Computed values

elementary step TiI4(ads) + SiI3(ads) → TiI3(ads) + SiI4(ads) on Si/Ti-terminated C54 TiSi2(131) (a < b < c axis setting) by harmonic transition-state theory on rev-vdW-DF2 (remark: this method missed its lab check on barriers; only an estimate, as no saddle converged; a reactant or product has no intact minimum) → lg(kf/s⁻¹) at 200 °C, site-normalised, unit coverages 0.5, lg(kf/s⁻¹) at 300 °C, site-normalised, unit coverages 2.6, lg(kf/s⁻¹) at 400 °C, site-normalised, unit coverages 4.1
InGaZnO4 (R3m) with [Lu_Ga] = 7.7×10²⁰ cm⁻³ (6.25% of all Ga sites), crystalline, separate Ga and Zn layers, periodic dopants (q = 0), undoped r2SCAN cell, w/o SOC by DFT (r2SCAN) (remark: not checked against measurements) → number of free charge carriers in the host bands per impurity atom 0.00
β-Si3N4(0001) surface terminated with 6.0 NH2 and 6.0 NH per nm², band of the rock of NH2 bonded to Si (5 modes per cell) at the reacting site before the step Mo(CO)6 → Mo(CO)5* + CO, 1.5 nm² per periodic cell by r2SCAN+rVV10 (remark: not checked against measurements) → IR intensity per cell with the field normal to the surface 11 km/mol
an S vacancy with added 2 F near the interface of amorphous HfO2 on monolayer MoS2, 1.5 Å into the monolayer MoS2 from interface 1 by HISS (remark: one site in one model; a nearby site is lower; a lower state of another sort isn't counted; a broken-symmetry spin state; not checked against measurements) → energy released on binding 2 free F atoms at constant charge -1 8.17 eV